DFT results

According to r2SCAN, a neutral N interstitial in tetragonal MnIr3 in I4/mmm (32-atom cell) has a density of states within about 0.4 eV of the Fermi level of 0.821 states/eV per atom, a spin polarisation near the Fermi level of -1.42 %, a net spin moment of the cell of 0.901 μB and a largest spin moment on one atom of 3.489 μB.
At the PBEsol level, neutral interstitial Pt in hexagonal PdPtGe in P63mc (36-atom cell) shows a density of states within about 0.4 eV of the Fermi level of 0.370 states/eV per atom.
At the N12 level, monoclinic Pd3Ni in C2/m shows a density of states within about 0.4 eV of the Fermi level of 1.594 states/eV per atom, a spin polarisation near the Fermi level of -37.72 % and a largest spin moment on one atom of 0.753 μB.
At the PBEsol level, a Ga-for-Ge substitution (site 1 of 3) in orthorhombic Sr2PdNi3Ge4 in C222 (1 in 12) shows a density of states within about 0.4 eV of the Fermi level of 0.602 states/eV per atom.
At the r2SCAN+SOC level, Ir3Zn2 in R-3m shows a density of states within about 0.4 eV of the Fermi level of 0.605 states/eV per atom.
According to rVV10, hexagonal InYGa in P-62m has a density of states within about 0.4 eV of the Fermi level of 0.569 states/eV per atom.
According to r2SCAN-L, monoclinic ScSbSeTe2 in C2/m has a density of states within about 0.4 eV of the Fermi level of 0.198 states/eV per atom.
According to r2SCAN, a Zn-for-W substitution in D019 WCo3 (25% Zn) has a density of states within about 0.4 eV of the Fermi level of 0.765 states/eV per atom, a spin polarisation near the Fermi level of -36.32 %, a net spin moment of the cell of 10.56 μB and a largest spin moment on one atom of 1.509 μB.
According to WC, W substituting for Cr in CrAl3 in I4/mmm (1 in 8) has a density of states within about 0.4 eV of the Fermi level of 0.415 states/eV per atom, a spin polarisation near the Fermi level of -3.30 %, a net spin moment of the cell of 0.904 μB and a largest spin moment on one atom of 2.134 μB.
According to HSE06, BaFe2C2 in I4/mmm has a density of states within about 0.4 eV of the Fermi level of 0.388 states/eV per atom.
At the LDA (VWN) level, Ag3Cu4 in I4mm shows a density of states within about 0.4 eV of the Fermi level of 0.292 states/eV per atom.
At the SOGGA11 level, Fe substituting for Zn in Sc4ZnN3 in P63/mmc (25% Fe) shows a density of states within about 0.4 eV of the Fermi level of 0.437 states/eV per atom and a largest spin moment on one atom of 2.498 μB.